Compound, System, Method, Remark, Result
SiN(CH3)2 adsorbed on Ru/Si-terminated CsCl-type RuSi(110), -, rev-vdW-DF2, -, closest Si(ads)–Ru(surf) contact 2.31 Å; minimum Si(ads)-Si(surf) bond distance 2.79 Å; r(C–N) within the adsorbate 1.46 Å; r(N–Si) within the adsorbate 1.70 Å
SiCl2 adsorbed on bare Ru(0001), "coverage 0.99 per nm², intact", r2SCAN+rVV10, "at best metastable, as a reacted form is lower in r2SCAN+rVV10", shortest bond length between an Si atom of the adsorbate and an Ru atom of the surface 2.34 Å; shortest bond length between an Cl atom of the adsorbate and an Ru atom of the surface 2.50 Å; largest change in Si–Cl bond distance upon adsorption 0.136 Å
SiH2 adsorbed on bare RuAl(110), "coverage 1.00 per nm², intact", vdW-DF2, "at best metastable, as a reacted form is lower in r2SCAN+rVV10", shortest bond length between an Si atom of the adsorbate and an Ru atom of the surface 2.46 Å